SrNiRuGe$_2$ in I$\bar{4}$m2 by WC (remark: doubtful: it includes the strain energy of another functional's geometry) → E$_f$ -0.5 eV atom⁻¹
ScNiZnAl in F-43m by HSE06 → E$_f$ -0.5 eV atom⁻¹
Pd9AlSn2 in P4/mmm by MACE-MPA-0 (machine-learned potential) → E$_f$ -0.5 eV atom⁻¹
Ga$_2$Te$_5$ in C2/m by MACE-MPA-0 (machine-learned potential) (remark: doubtful: it relaxed to a cell whose proportions differ from the given one's by over 8%) → E$_f$ -0.1 eV atom⁻¹
Co$_2$AuSn in P4/mmm by PBEsol → E$_f$ 0.1 eV atom⁻¹
ZrTi$_3$B$_2$ in P$\bar{1}$ by PBEsol → E$_f$ -0.5 eV atom⁻¹
Ru$_2$PtAl$_3$ in P4/mmm by PBEsol → E$_f$ -0.8 eV atom⁻¹
CdTeSe2 in C2/m by RPA@r2SCAN (remark: doubtful: it includes the strain energy of another functional's geometry) → E$_f$ -0.3 eV atom⁻¹